{"compound": "Y2Ni9In", "space_group": "Cmmm", "method": "r²SCAN", "ρλ figure of merit along the worst transport axis [×10⁻¹⁶ Ω m²]": 17.4, "current spin polarization [%]": 10}
{"compound": "LaPr2NdN4", "space_group": "No. 10", "method": "r²SCAN", "remark": "4f levels left out", "E_above_hull [meV atom⁻¹]": 6, "crystal density [g cm⁻³]": 7.24}
{"compound": "Cu3Nb2O8", "space_group": "No. 2", "method": "r²SCAN", "electron effective mass m* [mₑ]": 3.00}
{"compound": "La8CoRh2", "space_group": "No. 12", "method": "r²SCAN", "log-log slope of magnetic moment versus volume": 4.27, "inverse volume compressibility [GPa]": 24.9}